r²SCAN predicts that the Th-Sc-Al compound ThScAl [I4/mmm] has a volume of 26.0 Å^3/atom.